We ran LDA on CdAs2PbO6 (#146) and found that its energy of formation is -1.17 eV per atom.
When K2GeBr4 (#12) is calculated with r²SCAN, the energy of formation is -1.47 eV per atom.
We ran TPSS on TiTaCu2Ge4 (#99) (remark: doubtful: it includes the strain energy of another functional's geometry) and found that its energy of formation is -0.32 eV per atom.
When PdPt3Te4 (#12) is calculated with optB88-vdW (remark: doubtful: it includes the strain energy of another functional's geometry), the energy of formation is -0.18 eV per atom.
We ran AM05 on TaMo2AlB8 (P6/mmm) and found that its energy of formation is -0.39 eV per atom.
When Pb4Br4I3Cl (Cm) is calculated with LDA (remark: doubtful: it includes the strain energy of another functional's geometry), the energy of formation is -1.15 eV per atom.
We ran vdW-DF-cx on CaIn2P2 (#166) (remark: doubtful: it includes the strain energy of another functional's geometry) and found that its energy of formation is -0.61 eV per atom.
We ran PBEsol on LiCo2Si (Fm-3m) and found that its energy of formation is -0.46 eV per atom.